Simulation summary

With r2SCAN meta-GGA, we obtain for ZrCu$_2$Zn$_{20}$ in Fd$\bar{3}$m a per-atom electron population of the occupied Zr(4d) states of 4.1, a Zr 4d-band center vs. E$_F$ (occupied states) of -1.87 eV, a per-atom electron population of the occupied Cu(3d) states of 9.8, a Cu 3d-band center vs. E$_F$ (occupied states) of -3.97 eV, a per-atom electron population of the occupied Zn(3d) states of 10 and a Zn 3d-band center vs. E$_F$ (occupied states) of -7.82 eV.
Calculations on NbCoGe in F-43m with r2SCAN meta-GGA yield an energy separation ΔE to the next valence band of 0.00 eV.